Compound & System & Method & Remark & Result \\
\hline
silver–cadmium neutral-atom pair in isolation & lowest electronic state found, head-on collision, by centre-of-mass energy & scalar-relativistic MP2 & not checked against measurements; less sure, as one determinant describes the pair poorly & distance of closest approach at 100 eV 1.225 angstrom \\
an isolated pair of neutral Be and Sr atoms & lowest electronic state found, head-on collision, by centre-of-mass energy & scalar-relativistic CCSD(T) & not checked against measurements & distance of closest approach at 30 eV 1.100 angstrom; distance of closest approach at 100 eV 0.790 angstrom; distance of closest approach at 300 eV 0.543 angstrom; distance of closest approach at 1000 eV 0.3443 angstrom; distance of closest approach at 3000 eV 0.201 angstrom \\
gallium–rubidium neutral-atom pair in isolation & lowest electronic state found, head-on collision, by centre-of-mass energy & scalar-relativistic r2SCAN & not checked against measurements & distance of closest approach at 1 eV 2.286 angstrom; distance of closest approach at 3 eV 2.033 angstrom; distance of closest approach at 10 eV 1.694 angstrom; distance of closest approach at 30 eV 1.386 angstrom; distance of closest approach at 100 eV 1.072 angstrom; distance of closest approach at 300 eV 0.823 angstrom \\
calcium–scandium neutral-atom pair in isolation & lowest electronic state found, head-on collision, by centre-of-mass energy & scalar-relativistic LDA & not checked against measurements & distance of closest approach at 1000 eV 0.4789 angstrom; distance of closest approach at 3000 eV 0.316 angstrom \\
phosphorus–bismuth neutral-atom pair in isolation & lowest electronic state found, head-on collision, by centre-of-mass energy & scalar-relativistic LDA & not checked against measurements; lacks spin-orbit coupling, which matters here & distance of closest approach at 1 eV 1.769 angstrom; distance of closest approach at 3 eV 1.712 angstrom; distance of closest approach at 10 eV 1.579 angstrom; distance of closest approach at 30 eV 1.377 angstrom; distance of closest approach at 100 eV 1.096 angstrom \\
carbon–scandium neutral-atom pair in isolation & lowest electronic state found, head-on collision, by centre-of-mass energy & scalar-relativistic Hartree-Fock & not checked against measurements & distance of closest approach at 3000 eV 0.1958 angstrom \\
hydrogen–lead neutral-atom pair in isolation & lowest electronic state found, head-on collision, by centre-of-mass energy & scalar-relativistic PBE0 & not checked against measurements & distance of closest approach at 300 eV 0.3871 angstrom; distance of closest approach at 1000 eV 0.2305 angstrom; distance of closest approach at 3000 eV 0.1341 angstrom \\
nitrogen–calcium neutral-atom pair in isolation & lowest electronic state found, head-on collision, by centre-of-mass energy & scalar-relativistic ωB97M-V & not checked against measurements & distance of closest approach at 3000 eV 0.2059 angstrom \\
gallium–thallium neutral-atom pair in isolation & lowest electronic state found, head-on collision, by centre-of-mass energy & scalar-relativistic MP2 & not checked against measurements; lacks spin-orbit coupling, which matters here & distance of closest approach at 1 eV 2.024 angstrom; distance of closest approach at 3 eV 1.887 angstrom; distance of closest approach at 10 eV 1.663 angstrom; distance of closest approach at 30 eV 1.426 angstrom; distance of closest approach at 100 eV 1.161 angstrom \\
strontium–tin neutral-atom pair in isolation & lowest electronic state found, head-on collision, by centre-of-mass energy & scalar-relativistic Hartree-Fock & not checked against measurements & distance of closest approach at 1 eV 2.490 angstrom; distance of closest approach at 3 eV 2.297 angstrom; distance of closest approach at 10 eV 1.926 angstrom; distance of closest approach at 30 eV 1.575 angstrom; distance of closest approach at 100 eV 1.226 angstrom; distance of closest approach at 300 eV 0.944 angstrom \\
an isolated pair of neutral Ag and Tl atoms & lowest electronic state found, head-on collision, by centre-of-mass energy & scalar-relativistic ωB97M-V & not checked against measurements & distance of closest approach at 300 eV 1.016 angstrom; distance of closest approach at 1000 eV 0.759 angstrom; distance of closest approach at 3000 eV 0.558 angstrom \\
aluminum–silver neutral-atom pair in isolation & lowest electronic state found, head-on collision, by centre-of-mass energy & scalar-relativistic CCSD(T) & not checked against measurements & distance of closest approach at 1000 eV 0.525 angstrom; distance of closest approach at 3000 eV 0.3546 angstrom \\